Computed values

Ca4Pd4ZnHg (C2/m) | HSE | ΔEf: -0.8 eV per atom